Computed values

* Cu4NiRh5 in P3m1, #156: SevenNet-0 (machine-learned potential) second-order elastic constant C44 48.05 GPa, νH 0.371, aggregate compressional wave velocity VP 5.101 km s⁻¹, S-wave velocity of the polycrystalline material 2.311 km s⁻¹, Debye temperature from elastic constants 328.6 K